First-principles data

DFT (r2SCAN) gives Ta$_{4}$AlW$_{5}$ (P4/mmm) (-0.5% (001) biaxial strain) a strain normal to the (001) plane of 0.486 %.
DFT-PBEsol gives AgBiF$_{4}$ (I4$_{1}$/amd) an elastic Debye temperature of 234.6 K.
r2SCAN+SOC gives Zn$_{2}$Al$_{3}$ (R$\bar{3}$m) a density of states within about 0.2 eV of the Fermi level of 0.329 states/eV per atom.
DFT (r2SCAN) predicts that ScIrCoIn (I$\bar{4}$m2) has a lattice constant a of 4.464 Å, a lattice constant c of 6.309 Å, a density of 10.85 g/cm³, a mean distance to the nearest neighbour of 2.733 Å and a mean distance from In to its 8 nearest neighbours of 2.733 Å.
DFT-PBEsol gives NiCu (P-6m2) a resistivity times mean free path, ρλ (in the basal plane) of 5.717 10⁻¹⁶ Ω m² and a resistivity times mean free path, ρλ (along c) of 10.35 10⁻¹⁶ Ω m².
DFT (r2SCAN) gives Be$_{2}$Zn$_{3}$S$_{3}$Se$_{2}$ (R3m) a density of 4.164 g/cm³, a mean distance to the nearest neighbour of 2.247 Å, a lattice constant a of 3.745 Å, a lattice constant c of 46.13 Å and a mean distance from the Be site to its 4 nearest neighbours of 2.236 Å.
rVV10 predicts that Zr3Te2 (I4/mmm) has a lowest optical phonon at the zone centre (negative if imaginary) of 59.86 cm⁻¹.
hybrid DFT (HSE06) predicts that Ti$_{2}$Ir$_{2}$BiSb (P$\bar{4}$m2) (lattice parameters set to Hf$_{2}$Ir$_{2}$BiSb values) (remark: without LO-TO splitting) has a highest zone-center phonon of 242 cm-1.
DFT (r2SCAN) gives Cd$_{4}$Zn$_{3}$S$_{5}$Te$_{2}$ (R3m) (external pressure of 3 GPa) a lattice constant a of 4.043 Å, a lattice constant c of 71.51 Å, a density of 5.223 g/cm³, a mean distance to the nearest neighbour of 2.448 Å, a shortest distance from Zn to its first shell of neighbours of 2.307 Å and a longest distance from Zn to its first shell of neighbours of 2.590 Å.
DFT (r2SCAN) predicts that Mn$_{2}$CoSn (F$\bar{4}$3m) (-1.2% strain applied along the [111] axis) has a density of states within about 0.2 eV of the Fermi level of 0.252 states/eV per atom, a mean Fermi velocity of 6.957 10⁵ m/s, a spin polarisation near the Fermi level of 29.73 %, a largest spin moment on one atom of 3.909 μB, an energy relative to the unstrained cell of 1.356 meV/atom and a uniaxial stress, positive in tension of -2.526 GPa.
mBEEF gives Nb$_{4}$VC$_{2}$N$_{3}$ (P$\bar{6}$m2) a volume of 10.5 Å³/atom.
PET-MAD-S 1.6 (machine-learned potential) predicts that Pd$_{5}$Zn (P$\bar{6}$2m) has a lowest optical phonon at the zone centre (negative if imaginary) of 80.53 cm⁻¹.
PET-MAD-S 1.6 (machine-learned potential) gives Zr2TiNb6 (Fmmm) (at 6 GPa) a lowest optical phonon at the zone centre (negative if imaginary) of 74.94 cm⁻¹.
r2SCAN+D3(BJ) predicts that AuNCO (Cmcm) (remark: doubtful) has a hole mass (harmonic mean over directions) of 0.490 m_e.
AM05 predicts that Sr3CaO4 (Cmmm) has a formation energy of -2.98 eV/atom.
DFT (r2SCAN) predicts that CaNiSi$_{2}$ (C2/m) has a density of states within about 0.4 eV of the Fermi level of 0.310 states/eV per atom and a highest zone-centre vibration of the computed cell of 375.2 cm⁻¹.
DFT-PBEsol predicts that Ac4N2TeSeI2 (Cm) has an electron effective mass of 0.32 m_e.
DFT-PBEsol predicts that Mg2HgZn2S5 (R3m) has a volume of 21.7 Å³/atom.
DD-r2SCANH gives ordered Ga$_{0.8}$Al$_{0.2}$P$_{0.8}$As$_{0.2}$ (Imm2) (-0.8% (010) biaxial strain) a calculated band gap of 2.20 eV.
DFT-PBEsol predicts that Pd2Cd5Ag (Cmmm) has a volume of 17.6 Å³/atom.
vdW-DF3-opt2 gives RuIr$_{3}$ (I4/mmm) a formation energy of -0.03 eV/atom.
OFR2 gives Sr$_{2}$In (I4/mmm) a volume of 39.6 Å³/atom.
DFT (r2SCAN) gives Ba$_{2}$SrBi$_{2}$ (P$\bar{3}$m1) a volume of 45.1 Å³/atom.
PET-OMAD-S (machine-learned potential) predicts that ZrTe$_{4}$ (P4/mcc) has an elastic constant C44 of 13.81 GPa, a Poisson's ratio (Hill average) of 0.209, a longitudinal speed of sound in a polycrystal of 3.070 km/s, a transverse speed of sound in a polycrystal of 1.861 km/s and an elastic Debye temperature of 195.6 K.